DFT results

amorphous Al2O3 slab terminated by 7.2 F per nm², reaction Hf(OtBu)4 → Hf(OtBu)3* + OtBu* (Hf(OtBu)4 = tetrakis(tert-butoxo)hafnium), 2.22 nm² cell, gas at 10 Pa by transition-state theory on rev-vdW-DF2//r2SCAN+rVV10 (remark: this method missed its lab check on sticking probabilities; a higher saddle may lie on the way; an unconfirmed saddle; includes a rearrangement of the surface; one patch of a glass that a learned potential made; the slab has a lower form; with estimated vibrations) -> log10 of the net rate per site in s⁻¹, ignoring competing reactions (150 °C) 4.1, log10 of the net rate per site in s⁻¹, ignoring competing reactions (250 °C) 4.0, log10 of the net rate per site in s⁻¹, ignoring competing reactions (350 °C) 4.0, log10 of the net rate per site in s⁻¹, ignoring competing reactions (450 °C) 3.9
amorphous HfO2 with 6.7 OH per nm², carrying the product of Ru(dmbd)(CO)3 → Ru(dmbd)(CO)2* + CO, reaction Ru(dmbd)(CO)2* + H2 → Ru(dmbd)(CO)2(H2) (which leaves the surface), 1.19 nm² cell, gas at 10 Pa by transition-state theory on r2SCAN+rVV10 (remark: not checked against measurements; one patch of a glass that a learned potential made; the precursor's own reaction is doubtful) -> log10 of the net rate per site in s⁻¹, ignoring competing reactions (150 °C) -4.2, log10 of the net rate per site in s⁻¹, ignoring competing reactions (250 °C) -2.6, log10 of the net rate per site in s⁻¹, ignoring competing reactions (350 °C) -1.5, log10 of the net rate per site in s⁻¹, ignoring competing reactions (450 °C) -0.7
clean TiN (100) facet, reaction Mo(cht)(CO)3 → C10H7MoO3* + H* (by C-H scission, on the surface's metal atoms; Mo(cht)(CO)3 = tricarbonyl(cycloheptatriene)molybdenum) at a full inhibitor layer of acetylacetone (enol) (bound by Hacac → C5H7O2* + ½ H2; 3.4 per nm²), 1.78 nm² cell, gas at 10 Pa by transition-state theory on optB88-vdW//r2SCAN+rVV10 (remark: not checked against measurements; from a constrained structure, not a true saddle; its electronic state is in doubt; the final products' energy is unknown; with estimated vibrations) -> log10 of the net rate per site in s⁻¹, ignoring competing reactions (150 °C) -54.3, log10 of the net rate per site in s⁻¹, ignoring competing reactions (250 °C) -44.6, log10 of the net rate per site in s⁻¹, ignoring competing reactions (350 °C) -37.9
a-Si3N4 surface bearing 4.3 NH2 groups and 4.3 NH groups per nm², reaction Mo(CO)6 → Mo(CO)5* + CO at a full inhibitor layer of octylphosphonic acid (bound by OctPO3H2 + NH2* → PC8H18O3* + NH3; 4.3 per nm²), 1.16 nm² cell, gas at 10 Pa by transition-state theory on ωB97M-V//r2SCAN+rVV10 (remark: not checked against measurements; from a constrained structure, not a true saddle; its edge-sharing tetrahedra may be unusually reactive; one patch of a glass that a learned potential made; other bonds change too; the final products' energy is unknown; the slab has a lower form; with estimated vibrations) -> log10 of the net rate per site in s⁻¹, ignoring competing reactions (150 °C) -93.3, log10 of the net rate per site in s⁻¹, ignoring competing reactions (250 °C) -75.6, log10 of the net rate per site in s⁻¹, ignoring competing reactions (350 °C) -63.5
bare copper(111), reaction Ru(dmpd)2 → C14H21Ru* + H* (by C-H scission; Ru(dmpd)2 = bis(2,4-dimethylpentadienyl)ruthenium) at a full inhibitor layer of butanethiol (bound by BuSH → C4H9S* + ½ H2; 6.1 per nm²), less one molecule per cell,, 1.48 nm² cell, gas at 10 Pa by transition-state theory on optB88-vdW//r2SCAN+rVV10 (remark: not checked against measurements; a higher saddle may lie on the way; a product has no bond to the surface, and might desorb; a surface atom is drawn up, over an unknown barrier; an unconfirmed saddle; assumes that the H is carried off; with estimated vibrations) -> log10 of the net rate per site in s⁻¹, ignoring competing reactions (150 °C) -31.9, log10 of the net rate per site in s⁻¹, ignoring competing reactions (250 °C) -26.0, log10 of the net rate per site in s⁻¹, ignoring competing reactions (350 °C) -21.9
bare tungsten(110), reaction [C6H5N]H* + AlMe2(OiPr) → [C6H5N]AlMe(OiPr)* + CH4 (AlMe2(OiPr) = isopropoxodimethylaluminium) at a full inhibitor layer of aniline (bound by aniline → C6H6N* + ½ H2; 2.7 per nm²), 1.48 nm² cell, gas at 10 Pa by transition-state theory on optB88-vdW//r2SCAN+rVV10 (remark: not checked against measurements; with estimated vibrations) -> log10 of the net rate per site in s⁻¹, ignoring competing reactions (150 °C) -2.6, log10 of the net rate per site in s⁻¹, ignoring competing reactions (250 °C) -2.4, log10 of the net rate per site in s⁻¹, ignoring competing reactions (350 °C) -2.4
bare ruthenium(0001), reaction [C2H3O2]* + CoCp2 → C5H5* + [C2H3O2]Co(C5H5)* (CoCp2 = bis(cyclopentadienyl)cobalt) at a full inhibitor layer of acetic acid (bound by AcOH → C2H3O2* + ½ H2; 7.6 per nm²), 1.57 nm² cell, gas at 10 Pa by transition-state theory on rev-vdW-DF2//r2SCAN+rVV10 (remark: not checked against measurements; from a constrained structure, not a true saddle; the final products' energy is unknown; with estimated vibrations) -> log10 of the net rate per site in s⁻¹, ignoring competing reactions (150 °C) -62.8, log10 of the net rate per site in s⁻¹, ignoring competing reactions (250 °C) -51.0, log10 of the net rate per site in s⁻¹, ignoring competing reactions (350 °C) -42.9
hydroxylated SiO2(101) in the α-cristobalite phase with 4.9 single (Q³) silanol sites per nm², reaction O-[C3H9Si]* + MoCl5 → O-MoCl4* + [C3H9Si]Cl at a full inhibitor layer of (dimethylamino)trimethylsilane (bound by SiMe3(NMe2) + H* → SiC3H9* + C2H7N; 2.5 per nm²), less one molecule per cell,, 1.63 nm² cell, gas at 10 Pa by transition-state theory on r2SCAN+rVV10 (remark: not checked against measurements; an unconfirmed saddle; with estimated vibrations) -> log10 of the net rate per site in s⁻¹, ignoring competing reactions (250 °C) -20.3, log10 of the net rate per site in s⁻¹, ignoring competing reactions (400 °C) -16.2, log10 of the net rate per site in s⁻¹, ignoring competing reactions (550 °C) -13.6
bare Pt(111), reaction MoO2(acac)2 → MoO2(acac)* + acac* (MoO2(acac)2 = bis(acetylacetonato)dioxomolybdenum), 1.67 nm² cell, gas at 10 Pa by transition-state theory on optB88-vdW//r2SCAN+rVV10 (remark: r2SCAN+rVV10 missed its lab check on sticking probabilities; a lower path may exist; a structure isn't fully relaxed; its electronic state is in doubt; the product can fall back, so it assumes a further step that takes 1 s; the saddle covers only part of the step; with estimated vibrations) -> log10 of the net rate per site in s⁻¹, ignoring competing reactions (150 °C) -1.1, log10 of the net rate per site in s⁻¹, ignoring competing reactions (250 °C) -1.8, log10 of the net rate per site in s⁻¹, ignoring competing reactions (350 °C) -4.3, log10 of the net rate per site in s⁻¹, ignoring competing reactions (450 °C) -6.1
amorphous MoO3 with 4.1 OH per nm² (a model of molybdenum's native oxide), reaction O-H* + Mo(PhEt)2 → O-Mo(PhEt)(PhEt·H)* (Mo(PhEt)2 = bis(ethylbenzene)molybdenum), 1.46 nm² cell, gas at 10 Pa by transition-state theory on rev-vdW-DF2//r2SCAN+rVV10 (remark: this method missed its lab check on sticking probabilities; a higher saddle may lie on the way; a lower path may exist; one patch of a glass that a learned potential made; other bonds change too; the product can fall back, so it assumes a further step that takes 1 s; with estimated vibrations) -> log10 of the net rate per site in s⁻¹, ignoring competing reactions (150 °C) -13.6, log10 of the net rate per site in s⁻¹, ignoring competing reactions (250 °C) -11.1, log10 of the net rate per site in s⁻¹, ignoring competing reactions (350 °C) -9.4, log10 of the net rate per site in s⁻¹, ignoring competing reactions (450 °C) -8.7
Co native oxide surface model: wurtzite CoO(0001), 5.7 OH/nm², all bridging, reaction RuCpEt(CO)2 → C9H9O2Ru* + H* (by C-H scission; RuCpEt(CO)2 = dicarbonyl(cyclopentadienyl)(ethyl)ruthenium), 1.40 nm² cell, gas at 10 Pa by transition-state theory on r2SCAN+rVV10 (remark: this method missed its lab check on sticking probabilities; a by-product's leaving isn't counted; a lower path may exist; the product can fall back, so it assumes a further step that takes 1 s; with estimated vibrations) -> log10 of the net rate per site in s⁻¹, ignoring competing reactions (150 °C) -8.0, log10 of the net rate per site in s⁻¹, ignoring competing reactions (250 °C) -9.3, log10 of the net rate per site in s⁻¹, ignoring competing reactions (350 °C) -10.2, log10 of the net rate per site in s⁻¹, ignoring competing reactions (450 °C) -10.8
hydroxylated hexagonal La2O3(0001), with 10.0 OH per nm², reaction MoO2Cl2 → MoO2Cl* + Cl* at a full inhibitor layer of aniline (bound by aniline + OH* → C6H6N* + H2O; 3.3 per nm²), 1.20 nm² cell, gas at 10 Pa by transition-state theory on rev-vdW-DF2//r2SCAN+rVV10 (remark: not checked against measurements; from a constrained structure, not a true saddle; other bonds change too; the constraint may raise the top; the product can fall back, so it assumes a further step that takes 1 s; the slab has a lower form; the surface has many forms, and lower ones may exist; with estimated vibrations) -> log10 of the net rate per site in s⁻¹, ignoring competing reactions (250 °C) -4.6, log10 of the net rate per site in s⁻¹, ignoring competing reactions (400 °C) -6.5, log10 of the net rate per site in s⁻¹, ignoring competing reactions (550 °C) -7.9
Si(100)(2×1) saturated with one NH2/H pair per dimer (all NH2 on one side of the row), reaction N-H* + HfCp(NMe2)3 → N-Hf(NMe2)3* + CpH (HfCp(NMe2)3 = (cyclopentadienyl)tris(dimethylamido)hafnium), 1.18 nm² cell, gas at 10 Pa by transition-state theory on r2SCAN+rVV10 (remark: this method missed its lab check on sticking probabilities; a higher saddle may lie on the way; crowded by its periodic images; with estimated vibrations) -> log10 of the net rate per site in s⁻¹, ignoring competing reactions (150 °C) -15.1, log10 of the net rate per site in s⁻¹, ignoring competing reactions (250 °C) -13.2, log10 of the net rate per site in s⁻¹, ignoring competing reactions (350 °C) -11.8, log10 of the net rate per site in s⁻¹, ignoring competing reactions (450 °C) -10.9
clean c-TaN(100), distorted, reaction RuCpEt(CO)2 → RuC9H10O2* (in which its C bonds to the surface's N; RuCpEt(CO)2 = dicarbonyl(cyclopentadienyl)(ethyl)ruthenium), 1.54 nm² cell, gas at 10 Pa by transition-state theory on r2SCAN+rVV10 (remark: this method missed its lab check on sticking probabilities; a structure isn't fully relaxed; the ideal slab's distortion is peculiar to this cell; the product can fall back, so it assumes a further step that takes 1 s; with estimated vibrations) -> log10 of the net rate per site in s⁻¹, ignoring competing reactions (150 °C) -0.9, log10 of the net rate per site in s⁻¹, ignoring competing reactions (250 °C) -0.7, log10 of the net rate per site in s⁻¹, ignoring competing reactions (350 °C) -0.6, log10 of the net rate per site in s⁻¹, ignoring competing reactions (450 °C) -0.5
hydroxyl-covered wurtzite ZnO(0001) (bridging OH coverage 5.6 nm⁻²), reaction O-H* + Hf(NEtMe)4 → O-Hf(NEtMe)3* + HNEtMe (Hf(NEtMe)4 = tetrakis(ethylmethylamido)hafnium), 1.08 nm² cell, gas at 10 Pa by transition-state theory on rev-vdW-DF2//r2SCAN+rVV10 (remark: this method missed its lab check on sticking probabilities; crowded by its periodic images; includes a rearrangement of the surface; other bonds change too; the polar slab has an unscreened field; with estimated vibrations) -> log10 of the net rate per site in s⁻¹, ignoring competing reactions (150 °C) 4.1, log10 of the net rate per site in s⁻¹, ignoring competing reactions (250 °C) 4.1, log10 of the net rate per site in s⁻¹, ignoring competing reactions (350 °C) 4.0, log10 of the net rate per site in s⁻¹, ignoring competing reactions (450 °C) 4.0
bare molybdenum(110), reaction Al(iBu)3 → C12H26Al* + H* (by C-H scission; Al(iBu)3 = triisobutylaluminium) at a full inhibitor layer of aniline (bound by aniline → C6H6N* + ½ H2; 2.6 per nm²), 1.54 nm² cell, gas at 10 Pa by transition-state theory on rev-vdW-DF2//r2SCAN+rVV10 (remark: not checked against measurements; from a constrained structure, not a true saddle; the final products' energy is unknown; with estimated vibrations) -> log10 of the net rate per site in s⁻¹, ignoring competing reactions (150 °C) -28.0, log10 of the net rate per site in s⁻¹, ignoring competing reactions (250 °C) -23.3, log10 of the net rate per site in s⁻¹, ignoring competing reactions (350 °C) -20.2